Computed values

Y2O3 (amorphous), reaction Y-O + NH3 → Y-NH2 + H-O of one molecule with one Y-O bond, at one 2.12 Å bond picked for a low transition state, with the attacked Y bonded to 5 O, and the leaving O to 4 Y at angles of 96°, 98° and 160° to the bond, with the molecule beside it, before it reacts by r2SCAN+rVV10 (remark: a learned potential made the glass; other bonds change too) → Bader charge on the attacked Y atom 2.20 e, partial charge (Bader) on the leaving O -1.43 e, q_Bader(N of the molecule) -1.49 e, QTAIM charge of the transferred H atom 0.47 e